DFT results

When Co$_4$Nb$_2$Si$_3$ [No. 164] is calculated with PBEsol+DMFT, the highest long-lived on-site d-electron moment in the paramagnetic (PM) phase is 0.193 Bohr magnetons, the largest unscreened (instantaneous) d-shell local moment is 1.700 Bohr magnetons and the quasiparticle mass enhancement is 1.308. When BaO$_4$SnSr [No. 63] is calculated with r²SCAN, the conduction-band effective mass is 0.38 m0. We ran LAK on HfSTe [No. 216] and found that its formation energy per atom is -1.31 eV per atom. When Cu$_9$Ir$_2$Ni$_3$Pt [No. 8] is calculated with HSE, the calculated bandgap energy is 0.00 eV. We ran DFT-LDA on IrC$_4$N$_2$H$_4$Br$_2$ [No. 65] (remark: doubtful: a missing or small moment may come from starting with too little spin, or none) and found that its calculated bandgap energy is 0.00 eV. When AsCsK$_2$O$_4$ [No. 121] (uniaxial strain ε = -1% along [110]) is calculated with r²SCAN, the calculated bandgap energy is 4.21 eV. We ran HSE on Li$_2$MgS$_4$Ti [No. 121] and found that its calculated minimum direct energy gap is 3.500 eV and its hole effective mass (harmonic mean over directions) is 1.461 m0. When F$_6$NS$_2$Sb [No. 12] is calculated with B3LYP, the calculated minimum direct energy gap is 3.969 eV.